Simulation summary

Si₂Ge≡Si• centre near the HfO2/SiO2/Si0.75Ge0.25(001) interface, Si0.75Ge0.25 pseudomorphically strained to Si, distance into Si0.75Ge0.25 from interface 1: 0.5 Å (upper (001) face of Si0.75Ge0.25, SiO2 overlayer) by HSE (remark: one site in one model; this method failed its lab check on Si and SiC) → effective correlation energy U (charge 0) 0.65 eV